formula	symmetry	method	remark	result
(10-1)-oriented Tm2GaGe surface	No. 11	RPBE	on (10−1), next to Tm	RPBE dissociative adsorption energy of CO2 (adjacent fragments) -1.87 eV
KPd4Sn2	I4/mcm	r²SCAN	-	bulk modulus B0 97 GPa